First-principles data

SF6 on the unpassivated (111) face of bixbyite-phase In2O3, molecular adsorbate, areal density 0.56 nm⁻²
functional: r2SCAN+rVV10
shortest nonbonded distance from adsorbate F to surface In: 2.84 Å
largest change in S-F bond length on adsorption: 0.019 Å

the gas-phase reaction HfF4(NH3) → HfF4 + NH3
functional: r2SCAN-D4//PBE0-D3(BJ)
remark: not checked against measurements
bond dissociation enthalpy at 298 K: 97.7 kJ/mol

bcc Mo(110) capped with a thin melt-quenched TiN layer, film areal density 45×10¹⁴ cm⁻², averaged over 2 structural models, A = 112 Å²
functional: r²SCAN
remark: a learned potential made the layer
mean Mo-N bond length between added atoms and the substrate: 2.13 Å
mean Mo-Ti bond length between added atoms and the substrate: 3.00 Å

aqueous cleavage of the Si-O bond of Si(CH2Cl)(OH)2-OSiH3 (a cluster model of a low-k film or a silane's monolayer) by HF2⁻, extra explicit waters: 3, etchant: 1 M, mechanism: associative
functional: r2SCAN-D4/SMD//B3LYP-D4
remark: this method missed its lab check
Gibbs energy of the reactant complex relative to the separated reactants (25 °C): 5.5 kJ/mol
Gibbs energy of the first transition state relative to the separated reactants (Si-F forms and H transfer, 25 °C): 41.8 kJ/mol
Gibbs energy of the intermediate relative to the separated reactants (adduct, 25 °C): 27.0 kJ/mol
Gibbs energy of the second transition state relative to the separated reactants (Si-O breaks and H transfer, 25 °C): 49.1 kJ/mol
Gibbs energy of the product complex relative to the separated reactants (25 °C): 6.9 kJ/mol

the fifth intermediate in the aqueous cleavage of the Si-N bond of Si(NH2)2(OH)-NHSiH3 (a cluster model of silicon nitride) by HF2⁻ with NH4⁺, 3 further explicit waters, etchant at 1 mol/L, its parts already together, associative path; at this point: adduct
functional: B3LYP-D4/C-PCM
Si-N distance (bond to the leaving group): 1.996 Å

(100) surface of HfF4, reaction Hf* + 4 F* + 2 H2(g) → Hf vacancy + HfH2F2(g) + 2 HF(g) at a top Hf atom (originally bonded to 6 F), in-plane supercell area: 1.52 nm2
functional: r2SCAN+rVV10
remark: this method missed its lab check on which materials etch
overall reaction energy per atom removed: 8.15 eV

product complex of the gas-phase reaction MoCl5 + Si(OCH3)(OSiH3)3 → Mo(OSi(OSiH3)3)Cl4 + CH3Cl, doublet; second reactant: a molecular model of a methoxy group; surface modeled: silica
functional: ωB97X-D3(BJ)
C-Cl distance (bond that the reaction forms): 1.78 Å
C-Cl Mayer bond order (bond that the reaction forms): 0.92

the gas-phase dissociative ionization e⁻ + MoOF → MoO + F⁺ + 2 e⁻
functional: CCSD(T)//ωB97X-D3(BJ)
remark: not checked against measurements; some of this molecule's thresholds have a large triples correction
thermochemical threshold energy at 0 K: 23.38 eV

amorphous InGaZnO4 (cooled at 270 K/ps), O atom (bonded to 2 In and 2 Ga; 3.18 Å from the defect) at an O vacancy (charge 0; the missing O was bonded to 2 In and 1 Ga; nearest metals Ga at 1.1 Å, In at 2.0 Å, In at 3.0 Å, Zn at 3.2 Å and In at 3.6 Å)
functional: HSE06 on r2SCAN geometries
remark: such values missed their lab check; a learned potential made the glass; includes a lasting rearrangement of the glass
quadrupole coupling C_Q of ¹⁷O: 3.52 MHz

NiSi(010) (clean surface, Pnma indexing, b = shortest axis), Ru atom (in C10H10Ru; bonded to H and 9 C, and to Si of the surface) of reacted RuCp2 (rearranged), coverage 0.89 × 10¹⁴ cm⁻²
functional: RPBE ΔSCF on r2SCAN+rVV10 geometries
remark: its lab check passed, but had no case like this; the thin slab distorts; the surface is metastable, as it has a lower form; its calibration, in a metal, may not carry over; other products may be lower; less sure for a transition metal in a compound
core-level Ru 3d5/2 binding energy (from the Fermi level, calibrated to one measured line): 280.97 eV

TiF4* + H* -> TiF3* + HF* step on the Al-terminated Al3Ti(110) slab
functional: rev-vdW-DF2
remark: this method puts whole depositions too far uphill
reaction energy (each species adsorbed separately): 2.24 eV

the gas-phase reaction In(iPr-amd) + H2O → In(OH) + HiPr-amd, iPr-amd: N,N'-diisopropylacetamidinato
functional: ωB97M(2)//PBE0-D3(BJ)
remark: not checked against measurements; the saddle lies below the separated products; the reactants first form a complex; the barrier from the reactants' complex may be much higher
activation enthalpy at 298 K (one step, from separated reactants): -18.4 kJ/mol